Formula; Space group; Functional; Net moment [μB/atom]
PdGeS; Pmn21; r2SCAN+rVV10; 0.00